First-principles data

Ge2Sn7C [No. 160] was studied in GFN1-xTB (tight binding), where its volume equals 26.8 Å³ per atom. Within DFT-r2SCAN, HgN2 [No. 12] is found to have a hole mass (harmonic mean over directions) of 0.471 m_e. Within MACE-MPA-0 (machine-learned potential), Ti3ZnGa3Ge2 [No. 189] is found to have an elastic constant C44 of 47.82 GPa, a Poisson's ratio (Hill average) of 0.379, a longitudinal speed of sound in a polycrystal of 4.916 km/s, a transverse speed of sound in a polycrystal of 2.172 km/s and an elastic Debye temperature of 290.2 K. Al3BP3As [No. 25] was studied in AFQMC, where its cohesive energy equals 4.272 eV/atom. Within HISS, La6InSn3 [No. 25] (remark: doubtful: it relaxed to a cell whose proportions differ from the given one's by over 8%) is found to have a theoretical band gap of 0.00 eV. Within rev-vdW-DF2, ZrW2S5Se [No. 8] ((001) biaxial strain, ε = +0.75%) is found to have a volume of 20.3 Å³ per atom. In3Al3Sb2As4 [P3m1] (-1% biaxial strain in the (11-20) plane) was studied in DFT-HSE06, where its theoretical band gap equals 0.89 eV. Within r2SCAN+D3(BJ), BiGaSO6 [No. 149] is found to have an energy of formation of -1.36 eV per atom.